Calculated properties

formula; space group; method; result
SrMnO3; Pnma, no. 62; r²SCAN; E_form -2.60 eV atom⁻¹
LaCoO3; P-1; r2SCAN+U; "energy above the convex hull of competing phases 5 meV per atom; DOS at the Fermi level 0.02 per eV per atom"